1. ZnO (zinc monoxide), substitutional Al on the Zn site paired with substitutional Na on the Zn site, C1-symmetric defect with net charge 0: r²SCAN mean Al–O distance (defect Al to 4 O neighbours) 1.784 Å, total spin moment m_spin 0 Bohr magnetons